r²SCAN run on NiAl (nickel monoaluminide) (Pm-3m), suspended 0.91 nm diameter [100]-oriented nanowire, 16 atoms/cell, cell formula Al8Ni8, 300 K, I ∥ wire axis, site-projected within atomic spheres (remark: magnetic here, unlike the bulk, perhaps spuriously; functionals differ widely on its moments) finished: ballistic conductance projected onto the under-coordinated atoms, normalised to the total = 76.0 %
r²SCAN run on Cu (copper) (Fm-3m), freestanding 1.24-nm-thick (111)-oriented thin film, thickness: 6 atomic layers, top-side adsorbate: ordered H at 9 atoms/nm², temperature: 300 K, transport direction: [10-1], partitioning: atomic-sphere projection finished: ballistic conductance projected onto layer 6 from the top, normalized to the total = 17.2 %
r²SCAN run on Al3Sc (scandium trialuminide) (Pm-3m), freestanding 0.61-nm-thick (100)-oriented thin film, 3 atomic layers thick, Al-terminated top and bottom, top side covered with 6 ordered H adatoms per nm², current in the [010] direction at 300 K, site-projected within atomic spheres finished: relative contribution of adsorbed hydrogen to the ballistic conductance = 1.2 %, G_layer/G_total (ballistic, layer 1 from the top, Al) = 22.7 %, fraction of the ballistic conductance carried by layer 2 from the top (Al/Sc) = 51.3 %, G_layer/G_total (ballistic, layer 3 from the top, Al) = 24.8 %
r²SCAN run on Mo (Im-3m), free-standing 1.1 nm thick (100) film, 7 atomic layers, with 10.1 F atoms/nm² adsorbed in an ordered layer on the top face, 300 K, current along [001], by projection on atomic spheres (remark: its moments are unsure; a lower magnetic state may have been missed) finished: ballistic conductance projected onto layer 6 from the top, normalized to the total = 7.3 %, ballistic conductance projected onto layer 7 from the top, normalized to the total = 31.5 %
r²SCAN run on RhAl (Pm-3m), free-standing 2.95 nm thick (110) film, 14 atomic layers, 300 K, current along [001], by projection on atomic spheres finished: fraction of the ballistic conductance carried by layer 7 from the top (Al/Rh) = 6.3 %
r²SCAN run on NiSi (nickel monosilicide) (Pnma), freestanding 1.11-nm-thick (001)-oriented thin film, 16 atomic planes, both surfaces ending in Si 0.59 Å above the adjacent Ni plane as cut, current in the [010] direction at 300 K, from atomic-sphere projections finished: G_layer/G_total (ballistic, layer 1 from the top, Si) = 5.0 %, G_layer/G_total (ballistic, layer 2 from the top, Ni) = 12.2 %, G_layer/G_total (ballistic, layer 3 from the top, Ni) = 10.4 %, G_layer/G_total (ballistic, layer 4 from the top, Si) = 2.1 %, G_layer/G_total (ballistic, layer 5 from the top, Si) = 2.0 %, G_layer/G_total (ballistic, layer 6 from the top, Ni) = 8.3 %
r²SCAN run on MoP (molybdenum phosphide) (P-6m2), freestanding 1.12-nm-thick (10-10)-oriented thin film, 8 at. layers, dissimilar faces, top P-term., T = 300 K, I ∥ [0001], atomic-sphere-projected finished: G_layer/G_total (ballistic, layer 7 from the top, P) = 1.6 %, G_layer/G_total (ballistic, layer 8 from the top, Mo) = 26.6 %
r²SCAN run on NbP (I41md), free-standing 0.66 nm diameter [110] nanowire, 10 atoms per repeat, as Nb5P5, 300 K, current along the wire, by projection on atomic spheres (remark: partly reconstructed from the ideal cut) finished: ballistic conductance projected onto the under-coordinated atoms, normalised to the total = 86.0 %
r²SCAN run on NbAs (I41md), free-standing 1.18 nm thick (001) film, 8 atomic layers, unlike faces with the top one Nb-terminated, with 8.3 N atoms/nm² adsorbed in an ordered layer on the top face, 300 K, current along the less conductive in-plane <100> axis, by projection on atomic spheres finished: relative contribution of adsorbed nitrogen to the ballistic conductance = 8.5 %, G_layer/G_total (ballistic, layer 1 from the top, Nb) = 14.9 %, G_layer/G_total (ballistic, layer 2 from the top, As) = 6.6 %, G_layer/G_total (ballistic, layer 3 from the top, Nb) = 21.7 %, G_layer/G_total (ballistic, layer 4 from the top, As) = 2.9 %, G_layer/G_total (ballistic, layer 5 from the top, Nb) = 16.4 %
r²SCAN run on CuAl2 (copper dialuminide) (I4/mcm), freestanding 1.84-nm-thick (110)-oriented thin film, [001] transport at 300 K, 17-atomic-layer slab with two Al-terminated surfaces, each cleaved 1.35 Å above the underlying Al layer, top side carrying an ordered O adlayer of 4.9 × 10¹⁴ atoms/cm², from projections onto atom-centered spheres finished: G_layer/G_total (ballistic, layer 6 from the top, Al) = 2.9 %, G_layer/G_total (ballistic, layer 7 from the top, Cu) = 14.1 %, G_layer/G_total (ballistic, layer 8 from the top, Al) = 2.5 %, G_layer/G_total (ballistic, layer 9 from the top, Al) = 5.1 %, G_layer/G_total (ballistic, layer 10 from the top, Al) = 2.4 %, G_layer/G_total (ballistic, layer 11 from the top, Cu) = 13.3 %
r²SCAN run on IrAl (Pm-3m), free-standing 0.8 nm diameter [110] nanowire, 16 atoms per repeat, as Al8Ir8, 300 K, current along the wire, by projection on atomic spheres finished: ballistic conductance projected onto the under-coordinated atoms, normalised to the total = 99.0 %
r²SCAN run on CoSi (P213), free-standing 0.51 nm thick (111) film, 8 atomic layers, unlike faces with the top one Co-terminated and cut 0.71 Å above the next Si layer, 300 K, current along [10-1], by projection on atomic spheres (remark: a lower magnetic state may have been missed; magnetic here, unlike the bulk, perhaps spuriously; functionals differ widely on its moments) finished: G_layer/G_total (ballistic, layer 7 from the top, Co) = 33.0 %, G_layer/G_total (ballistic, layer 8 from the top, Si) = 3.6 %
r²SCAN run on Ir (iridium) (Fm-3m), freestanding 0.67-nm-thick (111)-oriented thin film, thickness: 3 atomic layers, top-side adsorbate: ordered H at 7.8 atoms/nm², temperature: 300 K, transport direction: [10-1], partitioning: atomic-sphere projection finished: relative contribution of adsorbed hydrogen to the ballistic conductance = 0.1 %, ballistic conductance projected onto layer 1 from the top, normalized to the total = 31.9 %, ballistic conductance projected onto layer 2 from the top, normalized to the total = 31.5 %, ballistic conductance projected onto layer 3 from the top, normalized to the total = 36.4 %
r²SCAN run on CoSi2 (cobalt disilicide) (Fm-3m), freestanding 3.07-nm-thick (111)-oriented thin film, conduction along [10-1] at 300 K, partitioned by atomic-sphere projection weights, slab of 30 atomic layers cleaved to leave Si 0.77 Å above the underlying Co plane on each face, ordered array of 8.2 O adatoms per nm² on the upper face finished: G_layer/G_total (ballistic, layer 30 from the top, Si) = 1.8 %
r²SCAN run on MoSi2 (I4/mmm), free-standing 1.81 nm thick (110) film, 8 atomic layers, with 5.6 H atoms/nm² adsorbed in an ordered layer on the top face, 300 K, current along [1-1-1], by projection on atomic spheres finished: fraction of the ballistic conductance carried by layer 6 from the top (Mo/Si) = 4.3 %, fraction of the ballistic conductance carried by layer 7 from the top (Mo/Si) = 5.0 %, fraction of the ballistic conductance carried by layer 8 from the top (Mo/Si) = 34.3 %
r²SCAN run on Ag (silver) (Fm-3m), freestanding 1.85-nm-thick (100)-oriented thin film, thickness 9 ML, temperature 300 K, current direction [011], resolved by atomic-sphere weights finished: ballistic conductance projected onto layer 1 from the top, normalized to the total = 10.2 %, ballistic conductance projected onto layer 2 from the top, normalized to the total = 10.8 %, ballistic conductance projected onto layer 3 from the top, normalized to the total = 11.6 %, ballistic conductance projected onto layer 4 from the top, normalized to the total = 11.6 %, ballistic conductance projected onto layer 5 from the top, normalized to the total = 11.9 %
PBEsol run on CoAl (Pm-3m), free-standing 0.8 nm thick (110) film, 4 atomic layers, with 8.9 H atoms/nm² adsorbed in an ordered layer on the top face, 300 K, current along [001], by projection on atomic spheres finished: relative contribution of adsorbed hydrogen to the ballistic conductance = 0.3 %, fraction of the ballistic conductance carried by layer 1 from the top (Al/Co) = 27.7 %, fraction of the ballistic conductance carried by layer 2 from the top (Al/Co) = 13.3 %, fraction of the ballistic conductance carried by layer 3 from the top (Al/Co) = 18.2 %, fraction of the ballistic conductance carried by layer 4 from the top (Al/Co) = 40.5 %
r²SCAN run on RuAl (ruthenium aluminide) (Pm-3m), freestanding 0.43-nm-thick (111)-oriented thin film, 5 atomic planes, both outermost planes Al, [10-1] transport at 300 K, from projections onto atom-centered spheres (remark: magnetic here, unlike the bulk, perhaps spuriously; functionals differ widely on its moments) finished: G_layer/G_total (ballistic, layer 1 from the top, Al) = 4.7 %, G_layer/G_total (ballistic, layer 2 from the top, Ru) = 43.8 %, G_layer/G_total (ballistic, layer 3 from the top, Al) = 3.0 %
r²SCAN run on PtAl (P213), freestanding 1.72-nm-thick (110)-oriented thin film, film of 30 atomic layers, two Al-terminated surfaces cut 0.65 Å above the underlying Al/Pt layer, conduction along [001] at 300 K, site-projected using atomic spheres finished: G_layer/G_total (ballistic, layer 1 from the top, Al) = 1.6 %, fraction of the ballistic conductance carried by layer 2 from the top (Al/Pt) = 6.7 %, G_layer/G_total (ballistic, layer 3 from the top, Pt) = 6.7 %, G_layer/G_total (ballistic, layer 4 from the top, Pt) = 4.7 %, fraction of the ballistic conductance carried by layer 5 from the top (Al/Pt) = 5.4 %, G_layer/G_total (ballistic, layer 6 from the top, Al) = 0.7 %
r²SCAN run on NiSi2 (nickel disilicide) (Fm-3m), freestanding 1.86-nm-thick (111)-oriented thin film, 18 atomic planes, both surfaces ending in Si 0.78 Å above the adjacent Ni plane as cut, current in the [10-1] direction at 300 K, from atomic-sphere projections finished: G_layer/G_total (ballistic, layer 7 from the top, Si) = 2.6 %, G_layer/G_total (ballistic, layer 8 from the top, Ni) = 10.8 %, G_layer/G_total (ballistic, layer 9 from the top, Si) = 3.0 %
r²SCAN run on Ru (ruthenium) (P63/mmc), freestanding 0.64-nm-thick (0001)-oriented thin film, thickness: 3 atomic layers, top-side adsorbate: ordered H at 7.9 atoms/nm², temperature: 300 K, transport direction: [11-20], partitioning: atomic-sphere projection finished: relative contribution of adsorbed hydrogen to the ballistic conductance = 0.4 %, ballistic conductance projected onto layer 1 from the top, normalized to the total = 37.1 %, ballistic conductance projected onto layer 2 from the top, normalized to the total = 26.0 %, ballistic conductance projected onto layer 3 from the top, normalized to the total = 36.5 %
r²SCAN run on Rh (rhodium metal) (Fm-3m), freestanding 1.14-nm-thick (100)-oriented thin film, thickness: 6 atomic layers, top-side adsorbate: ordered F at 6.9 atoms/nm², temperature: 300 K, transport direction: [011], partitioning: atomic-sphere projection finished: relative contribution of adsorbed fluorine to the ballistic conductance = 0.9 %, ballistic conductance projected onto layer 1 from the top, normalized to the total = 16.9 %, ballistic conductance projected onto layer 2 from the top, normalized to the total = 16.7 %, ballistic conductance projected onto layer 3 from the top, normalized to the total = 15.1 %, ballistic conductance projected onto layer 4 from the top, normalized to the total = 14.8 %, ballistic conductance projected onto layer 5 from the top, normalized to the total = 17.6 %
r²SCAN run on TiSi2 (titanium disilicide) (Fddd), freestanding 0.62-nm-thick (010)-oriented thin film, a < b < c setting, 9 atomic planes, top and bottom Si-terminated and cleaved 0.72 Å above the next Ti plane, at 300 K, [100] transport direction, site-projected in atomic spheres finished: G_layer/G_total (ballistic, layer 7 from the top, Si) = 3.4 %, G_layer/G_total (ballistic, layer 8 from the top, Ti) = 29.7 %, G_layer/G_total (ballistic, layer 9 from the top, Si) = 4.0 %
r²SCAN run on WSi2 (tungsten disilicide) (I4/mmm), suspended 1.03 nm diameter [001]-oriented nanowire, 48 atoms/cell, cell formula W16Si32, 300 K, I ∥ wire axis, site-projected within atomic spheres finished: ballistic conductance projected onto the under-coordinated atoms, normalised to the total = 84.0 %